{"formula": "NbNi3", "case": "(0001)-oriented film, ~13 Å thick", "xc": "HSE06 hybrid DFT", "calculated band gap [eV]": 0.00}
{"formula": "Y2Pd6B(0001)", "sg": "R-3m", "case": "4.6-Å-thick slab", "xc": "r2SCAN meta-GGA", "density of states within about 0.2 eV of the Fermi level [states/eV per atom]": 0.323}
{"formula": "Li4Mg4Bi3As", "sg": "P-43m", "xc": "PET-OMAD-S (machine-learned potential)", "bulk modulus [GPa]": 35}
{"formula": "FeCo3Ni2", "sg": "C2/m", "case": "(100) surface, 10.4 Å film", "xc": "r2SCAN meta-GGA", "work function [eV]": 4.48}
{"formula": "Ta8BP3", "sg": "P422", "xc": "DFT (PBEsol)", "volume [Å³ per atom]": 14.8}
{"formula": "MoFe4", "sg": "I4/mmm", "xc": "PET-OMat-S (machine-learned potential)", "energy of formation [eV per atom]": 0.04}
{"formula": "CsRbAg6S4", "sg": "C2/m", "xc": "r2SCAN meta-GGA", "volume [Å³ per atom]": 30.2}
{"formula": "Cr3CoTe4Br4", "sg": "P1", "xc": "optB88-vdW", "largest spin moment on one atom [μB]": 3.138}